DFT (r2SCAN) run on beta-quartz silica (112̄0) surface, a different cut (remark: may be polar) finished: γ_surf = 3.0 J m⁻² [measured: SiO2 (quartz, P3121): surface energy 0.76 J/m² (single crystal, (11-20) face, 298 K, double cantilever cleavage)]
DFT (r2SCAN) run on Ta6Re4Au [I4/mmm] finished: shear modulus of elasticity = 117 GPa, E-modulus = 305 GPa
PBEsol+DMFT at 600 K with a fixed double counting, paramagnetic run on Ni5Si3 [P63/mcm] finished: E_g (DMFT, paramagnetic) = 0.0 eV, m*/m_DFT from DMFT = 1.21, γ per formula unit (DMFT) = 9.7 mJ/(mol K²), largest single-axis instantaneous local moment from dynamical mean-field theory = 0.96 μ_B, maximum persistent local magnetic moment along one axis in the paramagnetic state (DMFT) = 0.04 μ_B
DFT (r2SCAN) run on Cs₅Ge₂TeS₆ [#12] finished: formation energy = -1.1 eV atom⁻¹